Computed values

1. GaSbO4 (space group P21/c, no. 14): r²SCAN+rVV10 ρ_calc 6.59 g/cm³, energy above the lowest-energy combination of other phases -103 meV atom⁻¹, E_coh per atom 4.74 eV atom⁻¹; vs experiment: GaSbO4 (tetragonal, P42/mnm): density 6.57 g/cm³ (powder, from lattice parameters, X-ray density)
2. zinc aluminum sulfide (ZnAl2S4) (space group Fd-3m, no. 227): r²SCAN+rVV10 net magnetic moment μ 0.00 μB/atom
3. Cu2CdSnS4 (space group I-4), (110) surface: r²SCAN+rVV10 surface formation energy 0.92 J m-2
4. Na3Sb2Te2O12F (space group Cm, no. 8): r²SCAN net magnetic moment μ 0.00 μB/atom
5. Mo4Be3B5 (space group P63/mmc): LDA formation energy -0.41 eV atom⁻¹
6. TaAs (space group P63/mmc): r²SCAN average volume per atom 17.6 A^3/atom
7. CuSi2O5 (space group P-1, no. 2): r²SCAN+U+rVV10 shear elastic modulus 27 GPa, Young's modulus (Y) 63 GPa
8. manganese copper arsenide (MnCu3As2) (space group Pmma, no. 51): r²SCAN computed band gap 0.00 eV